Calculated properties

Calculations on ordered Rb$_{0.75}$K$_{0.25}$H in Cmmm with DFT-HSE06 yield a calculated band gap of 3.9 eV.
Calculations on HfSSe in P3m1 (-1.5% biaxial strain in the (0001) plane) with HSE12s yield a calculated band gap of 1.2 eV.
Calculations on MgCdZnTe$_3$ in P2 with DFT-r2SCAN yield a calculated band gap of 1.2 eV.
With DFT-HSE06, we obtain for antifluorite magnesium methanide (+1.5% biaxial strain in the (110) plane) a calculated band gap of 1.3 eV.
Calculations on Co$_3$AgC in Pm-3m with DFT-r2SCAN yield a calculated band gap of 0.0 eV.
With mBEEF, we obtain for infinite-layer SrCuO2 in P4/mmm (+2.25% uniaxial strain along [100]) a calculated band gap of 0.0 eV. Experiment gives unstrained SrCuO2 (phase not stated) an optical gap of 1.8 eV (charge-transfer gap).
Calculations on ordered CuGa$_{0.5}$Al$_{0.5}$Se$_{0.5}$S$_{1.5}$ in P1 with HISS yield a calculated band gap of 3.1 eV.
Calculations on In2Al3GaAs4P2 in Cm with DFT-r2SCAN yield a calculated band gap of 1.1 eV.
Calculations on Ba2IrZnN in P4/mmm (+2% uniaxial strain along [110]) with N12 yield a calculated band gap of 0.0 eV.
With DFT-HSE06, we obtain for NaLiTiTeO$_6$ in R3 a calculated band gap of 4.5 eV.
With DFT-HSE06, we obtain for Ga$_2$AlAsN$_2$ in P3m1 a calculated band gap of 0.0 eV.
With DFT-HSE06, we obtain for BaSb2O6 in P-31m a calculated band gap of 4.8 eV.
Calculations on ordered Ba$_{0.5}$Sr$_{0.5}$Pb$_2$Te$_3$ in C2/m (-2.4% uniaxial strain along [010]) with HISS+SOC (remark: doubtful: the step to a band edge, which was taken from another method's bands, may not hold here) yield a calculated band gap of 1.0 eV.
Calculations on MgGa$_2$GeO$_6$ in R3 with EV93 yield a calculated band gap of 3.6 eV.
With HISS+SOC, we obtain for Cs$_2$KLa$_3$Se$_6$ in C2/m a calculated band gap of 3.1 eV.
With DFT-HSE06, we obtain for CsLi2CeCl6 in R-3 a calculated band gap of 4.8 eV.